DFT results

Formula & Symmetry & Case & Theory & Remark & Strain derivative of the defect formation energy, dE_f/dε, for biaxial tension in the (001) plane, q = +1, EF at the VBM [meV/%] & Minimum ∂E_form/∂ε over orientations, uniaxial tension along [100] with lateral relaxation, charge state +1, Fermi level at Ev [meV/%] & Maximum strain derivative of the defect formation energy over orientations, uniaxial tension along [100], charge state +1, Fermi level at the VBM [meV/%] \\
\hline
α-Al2O3 & R-3c & complex formed by a Zr-on-Al substitution and a Ca-on-Al substitution, ground-state configuration in each charge state & HSE06 hybrid DFT & the supercell may bias an open shell's anisotropy; not checked against measurements & -578 & -233 & -184 \\